{"compound": "fluorite ZrO2", "method": "DFT-PBEsol", "mean electronic relative permittivity": 5.848, "long-wavelength refractive index (mean over directions)": 2.418, "birefringence (extraordinary less ordinary index)": 0.000, "lab value": "electronic permittivity 4.8 (cubic), refractive index 2.15 (cubic, single crystal, at 589 nm); ZrO2 (phase not stated): size of the birefringence 0.07"}
{"compound": "ordered VGe0.5Si1.5", "space_group": "Amm2, No. 38", "method": "DFT-PBEsol", "remark": "without LO-TO splitting", "top optical phonon [cm⁻¹]": 382}
{"compound": "Ga3PtTa2", "space_group": "R-3m, No. 166", "system": "fixed Ta2PtCu3 cell", "method": "DFT (LDA)", "density of states within about 0.2 eV of the Fermi level [states/eV per atom]": 0.346}
{"compound": "Zr3GeO8", "space_group": "I-42m, No. 121", "system": "+1% equibiaxial strain in (110)", "method": "DFT (r2SCAN)", "lattice constant a [Å]": 5.021, "lattice constant c [Å]": 10.60, "density [g/cm³]": 5.897, "mean distance to the nearest neighbour [Å]": 1.947, "shortest distance from Ge to its first shell of neighbours [Å]": 1.774, "longest distance from Ge to its first shell of neighbours [Å]": 1.783, "lab value": "unstrained Zr3GeO8 (I-42m): a = 5.005, c = 10.55 Å (neutron diffraction)"}
{"compound": "Ca5OSe4", "space_group": "I-4m2, No. 119", "system": "fixed Cd5OSe4 cell", "method": "MACE-MPA-0+D3(BJ) (machine-learned potential)", "remark": "without LO-TO splitting", "top optical phonon [cm⁻¹]": 530}
{"compound": "Sn3HgS2Te2", "space_group": "Cm, No. 8", "method": "PET-OMat-S (machine-learned potential)", "elastic Debye temperature [K]": 125.5}
{"compound": "K2H2Te", "space_group": "C2/c, No. 15", "method": "DFT (r2SCAN)", "remark": "without LO-TO splitting", "top optical phonon [cm⁻¹]": 4269}
{"compound": "BiHgSbF8", "space_group": "Cm, No. 8", "method": "DFT (r2SCAN)", "remark": "doubtful: two programs disagree under PBEsol", "lattice constant a [Å]": 10.56}